First-principles data

Formula, Symmetry, Method, Energy of mixing from Au2P3 and Au2As3 in the C2/m structure [meV/atom]
Au4AsP5, "Cm, no. 8", r2SCAN, -11.19